Compound & Symmetry & Case & Theory & Remark & Result \\
\hline
MoSeTe & P$\bar{3}$m1 & - & optB88-vdW & - & lowest optical phonon at the zone centre (negative if imaginary) 18.50 cm⁻¹ \\
In$_{2}$TeS & R$\bar{3}$m & under 0.5 GPa pressure & PET-OMat-S (machine-learned potential) & - & volume 26.7 Å³/atom \\
NbSSe & - & isolated sheet, uniaxial strain of -0.75% in the sheet plane, transverse to the shortest primitive vector & r2SCAN & doubtful & work function 5.79 eV \\
Ga$_{5}$AlN$_{4}$P$_{2}$ & Cm & - & LAK & doubtful: it includes the strain energy of another functional's geometry & formation energy -0.54 eV/atom \\
In6GaAlN8 & Pm & - & PET-OMAD-S (machine-learned potential) & - & formation energy -0.21 eV/atom \\
Ge$_{9}$Si & R3m & -1% uniaxial deformation along [11$\bar{2}$0] & GFN1-xTB (tight binding) & - & volume 24.0 Å³/atom \\
InAlP2 & P3m1 & +2% uniaxial strain along [1-100] & PBEsol & - & hole mass (harmonic mean over directions) 0.263 m_e; energy relative to the unstrained cell 2.781 meV/atom; uniaxial stress, positive in tension 2.047 GPa \\
YScSi$_{2}$O$_{7}$ & C2 & +0.75% isotropic strain within the (001) plane & PET-OMat-S (machine-learned potential) & - & volume 12.6 Å³/atom \\